DFT results

| Formula | Space group | Case | Functional | Remark | Result |
|---|---|---|---|---|---|
| AlIr | Pm-3m | vacancy-mediated migration of Ti, substituting for Al, as a complex with a vacant Al site | RPBE on r2SCAN geometries | not checked against measurements; activation energies built on it missed their lab check | migration barrier (in all three dimensions) 3.16 eV; top of the highest hop in which the guest moves (above the lowest guest-vacancy pair) 3.16 eV |
| the gas-phase ligand exchange Ta(CH3)2I3 + Al(CH3)3 → Ta(CH3)3I2 + Al(CH3)2I | - | - | collision-limit rate theory on PBE0-D3(BJ)//ωB97X-D3(BJ) | not checked against measurements; no saddle was found, and the real rate may be far lower; one step's saddle wasn't found in DFT | log10 of an upper bound on the rate constant in cm³ molecule⁻¹ s⁻¹ (100 °C, high-pressure limit) -9.6; log10 of an upper bound on the rate constant in cm³ molecule⁻¹ s⁻¹ (200 °C, high-pressure limit) -9.5; log10 of an upper bound on the rate constant in cm³ molecule⁻¹ s⁻¹ (300 °C, high-pressure limit) -9.5; log10 of an upper bound on the rate constant in cm³ molecule⁻¹ s⁻¹ (400 °C, high-pressure limit) -9.4 |
| reaction Si2H6* → 2 SiH3* on Ni-terminated δ-Ni2Si(100) (axes b < a < c) precovered with 2.9 CH2CHCH2 per nm² | - | 1.05 nm² of surface per periodic cell | r2SCAN+rVV10//rev-vdW-DF2 | the same calculation in rev-vdW-DF2 missed its lab check on clean surfaces' barriers; the layer rearranges into a higher form than its reference, and a lower one may exist; only an estimate, as no saddle converged | reverse activation barrier from the separately adsorbed products 1.29 eV; energy of the transition state relative to the gas-phase reactant -1.46 eV |
| H2O2-mediated Ga–O bond scission in the Ga2O3 model cluster GaCl2(H2O)-OGa(OH)2(H2O) in water without cleavage of the etchant's O–O bond | - | 3 added explicit waters, c(etchant) = 1 mol/L, via initial addition of the new group to the metal | ωB97M-V/SMD//B3LYP-D4 | this method missed its lab check; the change with temperature is unreliable; the metal has fewer neighbors than in many solids, so may react far more easily than its film; the metal may hold too few waters; ωB97M-V's barriers on metals are below measured ones; forms with a further bridge, which can be much lower, were left out | Gibbs energy barrier at 80 °C (largest rise from the reactants or any minimum reached first) 42.0 kJ/mol; log10 of the Eyring rate per bond in s⁻¹ (80 °C, 1 mol/L of etchant) 6.7 |